Calculated properties

- fluorinated wurtzite ZnO(10-10), with 11.9 F per nm², W atom (in F6W; bonded to 6 F, and to O of the surface) of reacted WF6 (split into F5W (on O and Zn) and F (on Zn)), coverage 0.75 per nm²: r2SCAN+rVV10 (remark: the surface is metastable, as it has a lower form; other products may be lower) shortest bond length W-F 1.84 Å, longest bond length W-F 2.45 Å, bond length W-O (to the surface) 1.73 Å, height above the adsorbate-free surface's top heavy atom 0.5 Å
- adsorbate-free Pt (111) facet, W atom (in F5W; bonded to 5 F, and to Pt of the surface) of the adsorbed product of the step WF6 → WF5* + F*, coverage 0.94 × 10¹⁴ cm⁻²: r2SCAN+rVV10 (remark: the program warned about the relaxation's electronic state; the product may have lower forms) shortest bond length W-F 1.86 Å, longest bond length W-F 1.87 Å, bond length W-Pt (to the surface) 2.46 Å, height above the adsorbate-free surface's top heavy atom 2.7 Å
- adsorbate-free Ta (110) facet, W atom (in F4W; bonded to 4 F, and to Ta of the surface) of reacted WF6 (split into F4W (on Ta) and 2 × F (on Ta)), coverage 0.81 × 10¹⁴ cm⁻²: r2SCAN+rVV10 (remark: other products may be lower) shortest bond length W-F 1.87 Å, longest bond length W-F 2.02 Å, bond length W-Ta (to the surface) 2.61 Å, height above the adsorbate-free surface's top heavy atom 2.2 Å